{"formula": "monoclinic ScAu8Al2", "sg": "C2/m", "xc": "r2SCAN meta-GGA", "Im ε_inter at ħω = 0.5 eV": 92, "Im ε_inter at ħω = 0.75 eV": 66, "Im ε_inter at ħω = 1 eV": 51, "Im ε_inter at ħω = 1.25 eV": 39, "Im ε_inter at ħω = 1.5 eV": 33, "Im ε_inter at ħω = 2 eV": 25}